DFT results

ωB97X-D3(BJ) gives gaseous ZrCl3(hfac)⁻ (doublet, anion of: trichloro(hexafluoroacetylacetonato)zirconium) a Hirshfeld spin population on the hexafluoroacetylacetonato ligand of 0.93.